DFT results

[DFT (PBEsol)] ZnBaSi [P6̄m2, hexagonal]: formation energy per atom = -0.4 eV atom⁻¹
[DFT (r2SCAN)] ReBa₂TlO₆ [R3̄, rhombohedral]: formation energy per atom = -2.2 eV atom⁻¹
[DFT (r2SCAN)] Co2CuTe [P-3m1]: formation energy per atom = 0.0 eV atom⁻¹
[DFT (r2SCAN)] Zr3FeSb3 [Cmc21]: formation energy per atom = -0.6 eV atom⁻¹
[DFT (r2SCAN)] GaNiCo₆Lu₄ [R3̄m, rhombohedral]: formation energy per atom = -0.3 eV atom⁻¹
[r²SCAN+rVV10] B5AsP4 [C2221]: formation energy per atom = -0.4 eV atom⁻¹
[DFT (r2SCAN)] NiRh [I41/amd]: formation energy per atom = 0.0 eV atom⁻¹
[DFT (r2SCAN)] silicon carbide [Pa3̄, cubic]: formation energy per atom = 0.2 eV atom⁻¹; vs experimental value: SiC (phase not stated): formation enthalpy -65.3 kJ/mol (298 K)